- monoclinic Pt₂Fe₂Zr₄SbAs₃ (C2), (100) plane strained biaxially by -3%: HSE06 computed minimum direct energy gap 1.994 eV
- rhombohedral InHg₂AgSc₄ (R3̄m): AM05 near-Fermi-level density of states (DOS, window half-width ≈ 0.2 eV) 1.091 states/eV per atom
- monoclinic C₂₉H₂₃OP (Cc), at a pressure of 0.5 GPa: PET-OMAD-S+D3(BJ) (machine-learned potential) wavenumber of the lowest-lying optical phonon at the Brillouin zone centre (negative if imaginary) 28.61 cm^-1
- In4Bi (Cmce): BLYP (remark: doubtful: it includes the strain energy of another functional's geometry) energy relative to the C2/m phase -56.70 meV atom⁻¹
- Zr2SiGeO8 (Pmma): mBJ computed minimum direct energy gap 2.814 eV
- orthorhombic Hf₆TaZr (Amm2): r2SCAN+SOC average volume per atom 21.8 A^3/atom
- TiMoSiC3 (P3m1): PET-OMat-S (machine-learned potential) bulk modulus K 186 GPa
- tetragonal ZnPt₃Mg₄ (P4/mmm): PBEsol near-Fermi-level density of states (DOS, window half-width ≈ 0.2 eV) 0.278 states/eV per atom
- trigonal NiCo₈Nb₃ (P3m1), at a pressure of 12 GPa: PBEsol near-Fermi-level density of states (DOS, window half-width ≈ 0.4 eV) 1.238 states/eV per atom, spin polarisation near the Fermi level -3.49 %, largest local magnetic moment (spin contribution) 0.382 μ_B
- TlNiAlF6 (P312): SCAN+rVV10 formation energy from the elements -2.95 eV/atom
- orthorhombic NiIr₄Ru (Amm2): SevenNet-l3i5 (machine-learned potential) average volume per atom 14.1 A^3/atom
- Ca4Bi2O (I4/mmm), +1.5% biaxial strain in the (100) plane: SOGGA11-X computed band gap 2.85 eV